* intermetallic AgAl4 in R-3m, #166: hybrid DFT (HSE06) (remark: without LO-TO splitting) highest-frequency Γ mode without LO–TO splitting 331 1/cm
* barium lanthanum selenide BaLa2Se4 in Fd-3m, #227: DFT (PBEsol) (remark: without LO-TO splitting) highest-frequency Γ mode without LO–TO splitting 181 1/cm
* cadmium tin oxide CdSnO3 in P21/m, #11, -0.75% uniaxial strain along [010]: DFT (r2SCAN) (remark: without LO-TO splitting) highest-frequency Γ mode without LO–TO splitting 681 1/cm
* Si3C in P-3m1: GFN1-xTB (tight binding) (remark: without LO-TO splitting) highest-frequency Γ mode without LO–TO splitting 659 1/cm